RPBE on rescaled r2SCAN geometries gives cleavage through a sheet of Te on Cu sites in the (100) plane of Cu [Fm-3m] (3.92 Te per nm² or 1 per 4 primitive cells of the plane, neutral cell, cut between atomic planes 1.79 Å apart) (remark: the same calculation in r2SCAN missed its lab check) a relaxed ΔW_sep per Te atom (bulk-to-surface E_seg, negative if embrittling) of -2.12 eV and a relative change in relaxed work of separation with respect to the pure crystal of -50.6 %.